First-principles data

grumiplucite (Bi₂HgS₄) in C2/m by HSE06 + SOC => undoped Seebeck coefficient at 600 K in the density-of-states scattering model -888 μV K⁻¹
Ba₃Sc₂S₆ in I4/mmm by r2SCAN + SOC => undoped Seebeck coefficient at 600 K in the density-of-states scattering model 406 μV K⁻¹
CuIn2PSe2 in I-4m2 by HSE06 + SOC => undoped Seebeck coefficient at 600 K in the density-of-states scattering model -624 μV K⁻¹, undoped Seebeck coefficient at 900 K in the density-of-states scattering model -402 μV K⁻¹
D024 HfPt₃ by r2SCAN + SOC (remark: The undoped crystal's own electrons and holes change the coefficient by 10 μV/K or more up to 10²⁰ per cm³ at 300 K, up to 10²¹ at 600 K and up to 10²¹ at 900 K, and the second set's often at heavier doping and lower temperature too. Those values, of which some even have their sign reversed, hang on the overlap, and on giving electrons and holes the same relaxation time) => undoped Seebeck coefficient at 300 K in the density-of-states scattering model 6 μV K⁻¹, undoped Seebeck coefficient at 600 K in the density-of-states scattering model 0 μV K⁻¹, undoped Seebeck coefficient at 900 K in the density-of-states scattering model -6 μV K⁻¹
Al₅P₃S₃ in Pmm2 by r2SCAN + SOC => undoped Seebeck coefficient at 900 K in the density-of-states scattering model -985 μV K⁻¹
hexagonal GeSb₂Te₄ in R3̄m by r2SCAN + SOC (remark: The undoped crystal's own electrons and holes change the coefficient by 10 μV/K or more up to 10¹⁸ per cm³ at 300 K, up to 10¹⁹ at 600 K and up to 10²⁰ at 900 K, and the second set's often at heavier doping and lower temperature too. Those values hang on the gap, and on giving electrons and holes the same relaxation time. r2SCAN usually makes a gap too narrow. HSE06 gives these bands a gap of 0.21 eV) => undoped Seebeck coefficient at 300 K in the density-of-states scattering model 41 μV K⁻¹, undoped Seebeck coefficient at 600 K in the density-of-states scattering model 21 μV K⁻¹, undoped Seebeck coefficient at 900 K in the density-of-states scattering model 14 μV K⁻¹
BaSr2Bi2 in P-3m1 by r2SCAN + SOC (remark: The undoped crystal's own electrons and holes change the coefficient by 10 μV/K or more up to 10¹⁸ per cm³ at 900 K, and the second set's often at heavier doping and lower temperature too. Those values hang on the gap, and on giving electrons and holes the same relaxation time. r2SCAN usually makes a gap too narrow. HSE06 gives these bands a gap of 1.01 eV) => undoped Seebeck coefficient at 600 K in the density-of-states scattering model -47 μV K⁻¹
Au₂HfTe₃ in C2/m by r2SCAN + SOC (remark: The undoped crystal's own electrons and holes change the coefficient by 10 μV/K or more up to 10¹⁹ per cm³ at 600 K and up to 10²⁰ at 900 K, and the second set's often at heavier doping and lower temperature too. Those values, of which some even have their sign reversed, hang on the gap, and on giving electrons and holes the same relaxation time. r2SCAN usually makes a gap too narrow. HSE06 gives these bands a gap of 0.71 eV) => undoped Seebeck coefficient at 900 K in the density-of-states scattering model 9 μV K⁻¹
Nb₄AlC₃ MAX phase by r2SCAN + SOC (remark: The undoped crystal's own electrons and holes change the coefficient by 10 μV/K or more up to 10²¹ per cm³ at 300 K, up to 10²¹ at 600 K and up to 10²¹ at 900 K, and the second set's often at heavier doping and lower temperature too. Those values, of which some even have their sign reversed, hang on the overlap, and on giving electrons and holes the same relaxation time. r2SCAN can close a real gap. HSE06 gives these bands no gap) => undoped Seebeck coefficient at 300 K in the density-of-states scattering model 1 μV K⁻¹, undoped Seebeck coefficient at 600 K in the density-of-states scattering model -4 μV K⁻¹, undoped Seebeck coefficient at 900 K in the density-of-states scattering model -7 μV K⁻¹
BiCuP2Se6 in R-3 by r2SCAN + SOC (remark: The undoped crystal's own electrons and holes change the coefficient by 10 μV/K or more up to 10¹⁸ per cm³ at 900 K, and the second set's often at heavier doping and lower temperature too. Those values hang on the gap, and on giving electrons and holes the same relaxation time. r2SCAN usually makes a gap too narrow) => undoped Seebeck coefficient at 600 K in the density-of-states scattering model -971 μV K⁻¹
hexagonal Sb₂Te in P3̄m1 by r2SCAN + SOC (remark: The undoped crystal's own electrons and holes change the coefficient by 10 μV/K or more up to 10¹⁹ per cm³ at 300 K, up to 10²⁰ at 600 K and up to 10²⁰ at 900 K, and the second set's often at heavier doping and lower temperature too. Those values, of which some even have their sign reversed, hang on the gap, and on giving electrons and holes the same relaxation time. r2SCAN can close a real gap) => undoped Seebeck coefficient at 600 K in the density-of-states scattering model 46 μV K⁻¹, undoped Seebeck coefficient at 900 K in the density-of-states scattering model 34 μV K⁻¹
sulvanite Cu3VS4 in P-43m by HSE06 + SOC => undoped Seebeck coefficient at 900 K in the density-of-states scattering model 1043 μV K⁻¹
SrYCuTe₃ in Cmcm by r2SCAN + SOC (remark: The undoped crystal's own electrons and holes change the coefficient by 10 μV/K or more up to 10¹⁹ per cm³ at 900 K, and the second set's often at heavier doping and lower temperature too. Those values hang on the gap, and on giving electrons and holes the same relaxation time. r2SCAN usually makes a gap too narrow. HSE06 gives these bands a gap of 0.97 eV) => undoped Seebeck coefficient at 300 K in the density-of-states scattering model 423 μV K⁻¹
Li₄Ba₃Sn₈ in C2/m by r2SCAN + SOC (remark: The undoped crystal's own electrons and holes change the coefficient by 10 μV/K or more up to 10²⁰ per cm³ at 300 K, up to 10²¹ at 600 K and up to 10²¹ at 900 K, and the second set's often at heavier doping and lower temperature too. Those values, of which some even have their sign reversed, hang on the overlap, and on giving electrons and holes the same relaxation time. r2SCAN can close a real gap. HSE06 gives these bands no gap) => undoped Seebeck coefficient at 300 K in the density-of-states scattering model -6 μV K⁻¹, undoped Seebeck coefficient at 600 K in the density-of-states scattering model -14 μV K⁻¹, undoped Seebeck coefficient at 900 K in the density-of-states scattering model -20 μV K⁻¹
CaSnS₂F in P4/nmm by r2SCAN + SOC (remark: The undoped crystal's own electrons and holes change the coefficient by 10 μV/K or more up to 10²¹ per cm³ at 300 K, up to 10²¹ at 600 K and up to 10²¹ at 900 K, and the second set's often at heavier doping and lower temperature too. Those values, of which some even have their sign reversed, hang on the overlap, and on giving electrons and holes the same relaxation time. r2SCAN can close a real gap) => undoped Seebeck coefficient at 900 K in the density-of-states scattering model -1 μV K⁻¹
Ba₄BiAsO in I4mm by HSE06 + SOC => undoped Seebeck coefficient at 300 K in the density-of-states scattering model -164 μV K⁻¹
CdZn3O4 in P3m1 by r2SCAN + SOC (remark: The undoped crystal's own electrons and holes change the coefficient by 10 μV/K or more up to 10¹⁸ per cm³ at 600 K and up to 10¹⁹ at 900 K, and the second set's often at heavier doping and lower temperature too. Those values, of which some even have their sign reversed, hang on the gap, and on giving electrons and holes the same relaxation time. r2SCAN usually makes a gap too narrow. HSE06 gives these bands a gap of 1.70 eV) => undoped Seebeck coefficient at 300 K in the density-of-states scattering model -922 μV K⁻¹
ordered Mg₀.₂Cd₀.₈Se in R3m by r2SCAN + SOC => undoped Seebeck coefficient at 600 K in the density-of-states scattering model -1023 μV K⁻¹
BaAuSb in P6₃/mmc by r2SCAN + SOC (remark: The undoped crystal's own electrons and holes change the coefficient by 10 μV/K or more up to 10²⁰ per cm³ at 300 K, up to 10²⁰ at 600 K and up to 10²⁰ at 900 K, and the second set's often at heavier doping and lower temperature too. Those values, of which some even have their sign reversed, hang on the overlap, and on giving electrons and holes the same relaxation time. r2SCAN can close a real gap) => undoped Seebeck coefficient at 300 K in the density-of-states scattering model -6 μV K⁻¹, undoped Seebeck coefficient at 600 K in the density-of-states scattering model -2 μV K⁻¹, undoped Seebeck coefficient at 900 K in the density-of-states scattering model 4 μV K⁻¹
K3BAs2 in C2/c by HSE06 + SOC => undoped Seebeck coefficient at 900 K in the density-of-states scattering model -580 μV K⁻¹
Mg2HgZn2Se5 in I-4m2 by HSE06 + SOC => undoped Seebeck coefficient at 900 K in the density-of-states scattering model -1009 μV K⁻¹
MgP₂ in Cmce by HSE06 + SOC => undoped Seebeck coefficient at 600 K in the density-of-states scattering model -1029 μV K⁻¹
Ta₂NiSe₅ in Cmcm by r2SCAN + SOC (remark: The undoped crystal's own electrons and holes change the coefficient by 10 μV/K or more up to 10²⁰ per cm³ at 300 K, up to 10²¹ at 600 K and up to 10²¹ at 900 K, and the second set's often at heavier doping and lower temperature too. Those values, of which some even have their sign reversed, hang on the overlap, and on giving electrons and holes the same relaxation time. r2SCAN can close a real gap) => undoped Seebeck coefficient at 300 K in the density-of-states scattering model 8 μV K⁻¹
NbNiB₂ in Pnma by r2SCAN + SOC (remark: The undoped crystal's own electrons and holes change the coefficient by 10 μV/K or more up to 10²¹ per cm³ at 300 K, up to 10²¹ at 600 K and up to 10²¹ at 900 K, and the second set's often at heavier doping and lower temperature too. Those values, of which some even have their sign reversed, hang on the overlap, and on giving electrons and holes the same relaxation time. r2SCAN can close a real gap) => undoped Seebeck coefficient at 300 K in the density-of-states scattering model -1 μV K⁻¹, undoped Seebeck coefficient at 600 K in the density-of-states scattering model -1 μV K⁻¹